Calculated properties

formula; symmetry; theory; remark; highest-frequency Γ mode without LO–TO splitting [1/cm]
Sn2OFBr; Cmme, No. 67; SevenNet-l3i5 (machine-learned potential); without LO-TO splitting; 334
VIrCuGa; F-43m; PET-OMat-S (machine-learned potential); without LO-TO splitting; 204
Pb2CdSnTe4; R3m; DFT-PBEsol; without LO-TO splitting; 129
ordered PbS0.6Te0.4; R-3m, No. 166; DFT-PBEsol; without LO-TO splitting; 218
PtPd2Cu; Cmcm, No. 63; PET-OMAD-S (machine-learned potential); without LO-TO splitting; 224
HfSeHBr; R3m, No. 160; MACE-MPA-0+D3(BJ) (machine-learned potential); without LO-TO splitting; 1102
Zr4AuGa; P4/mcc, No. 124; PET-OMat-S (machine-learned potential); without LO-TO splitting; 212
SrCu3Ge2; C2/m, No. 12; DFT-PBEsol; without LO-TO splitting; 253
InGa4NAs4; Cm; PET-OMAD-S (machine-learned potential); without LO-TO splitting; 538
Co2Ag2Cu; R3m, No. 160; DFT-PBEsol; without LO-TO splitting; 251
Ta2WMn; Pmma, No. 51; DFT-PBEsol; without LO-TO splitting; 268
ScCuIn; P-62m, No. 189; MACE-MPA-0 (machine-learned potential); without LO-TO splitting; 195
Ca2Ni2GaC; Immm, No. 71; MACE-MPA-0 (machine-learned potential); without LO-TO splitting; 799
Hf5SnSb2; I4/mcm, No. 140; DFT-PBEsol; without LO-TO splitting; 253
TlMnVCl6; P312, No. 149; SevenNet-0 (machine-learned potential); without LO-TO splitting; 257
Mg2Au3Cu; Cmmm; DFT-PBEsol; without LO-TO splitting; 293
Pd2AuZn6; P-62m, No. 189; DFT-PBEsol; without LO-TO splitting; 205
In2Al3P2As3; C2, No. 5; PET-OMAD-S (machine-learned potential); without LO-TO splitting; 414
MgGa2GeN4; I-42m; DFT-PBEsol; without LO-TO splitting; 708
Nb3Al2; P4/mbm, No. 127; PET-MAD-S 1.6 (machine-learned potential); without LO-TO splitting; 486
In3Ga2As2Sb3; R3m; DFT-PBEsol; without LO-TO splitting; 240
Ca2MgSbBi; Cmc21; DFT-PBEsol; without LO-TO splitting; 257
LiBi3O4At2; Amm2, No. 38; DFT-PBEsol; without LO-TO splitting; 492
Sr2Ca4La; P3m1, No. 156; MACE-MPA-0 (machine-learned potential); without LO-TO splitting; 132
Mg3Gd2Ni2; Cmmm, No. 65; PET-OMat-S (machine-learned potential); without LO-TO splitting; 213
Ti2CrCo; Fm-3m, No. 225; MACE-MPA-0 (machine-learned potential); without LO-TO splitting; 261
CuTiGe; I4/mmm; SevenNet-0 (machine-learned potential); without LO-TO splitting; 234
In4GaAsSb4; Imm2; PET-MAD-S 1.6 (machine-learned potential); without LO-TO splitting; 209
Li2CaAg2P2; R-3m; PET-OMat-S (machine-learned potential); without LO-TO splitting; 383
PdAu3Al; C2/m, No. 12; DFT-PBEsol; without LO-TO splitting; 304
HgZn2S2Se; R3m, No. 160; DFT-PBEsol; without LO-TO splitting; 314
HfGeO4; P-421m, No. 113; MACE-MPA-0 (machine-learned potential); without LO-TO splitting; 780